crystal	case	functional	remark	threshold defect concentration (lowering the lattice thermal conductivity at 300 K by 10%) [cm⁻³]	threshold defect concentration (lowering the lattice thermal conductivity at 300 K by 50%) [cm⁻³]
bixbyite diindium trioxide	boron replacing oxygen (B$_\text{O}$), charge +5, B relaxed off the site, like an interstitial beside a vacancy, no free-carrier scattering	PBEsol (partly with r2SCAN force constants) + T-matrix and Boltzmann transport	the same calculation in r2SCAN missed its lab check on dopants that give free carriers; the defect's scattering is probably a little low	1.3e+19	2.3e+20